1. bixbyite diindium trioxide [Ia$\bar{3}$, No. 206], substitutional Mo on the In site complexed with an In vacancy, charge +1, spin 1/2, on the In site with 6 O at a mean 2.18 Å and the In site with 6 O at a mean 2.19 Å, about C1 symmetry, nucleus: In with 6 O at 2.15 to 2.20 Å, 4.51 Å from the atom with the most spin: hybrid DFT (HSE06) (remark: this charge is never the stable one; the isotropic part lacks core polarization) A(¹¹⁵In) principal value (smallest in magnitude) -18.9 MHz, ¹¹⁵In A-tensor principal component (middle in magnitude) -22.0 MHz, largest-magnitude principal value of the ¹¹⁵In hyperfine tensor -22.3 MHz
2. zinc-blende indium monophosphide [F$\bar{4}$3m, No. 216], P antisite on the In site complexed with a P antisite on the In site, charge +1, spin 1/2, about C1 symmetry, nucleus: In with 4 P at 2.54 to 2.61 Å, 6.35 Å from the atom with the most spin: hybrid DFT (HSE06) (remark: this charge is never the stable one; the isotropic part lacks core polarization) A(¹¹⁵In) principal value (smallest in magnitude) 101 MHz, ¹¹⁵In A-tensor principal component (middle in magnitude) 102 MHz, largest-magnitude principal value of the ¹¹⁵In hyperfine tensor 118 MHz
3. InGaZnO$_{4}$ (indium gallium zinc oxide) [P2/m, No. 10], substitutional W on the In site complexed with a Ga vacancy, Ga and Zn ordered in rows, charge -1, spin 1/2, on the In site with 6 O at a mean 2.19 Å, about C1 symmetry, nucleus: In with 6 O at 2.13 to 2.31 Å, 3.34 Å from the atom with the most spin: hybrid DFT (HSE06) (remark: sensitive to the k-mesh; the isotropic part lacks core polarization) A(¹¹⁵In) principal value (smallest in magnitude) 344 MHz, ¹¹⁵In A-tensor principal component (middle in magnitude) 345 MHz, largest-magnitude principal value of the ¹¹⁵In hyperfine tensor 360 MHz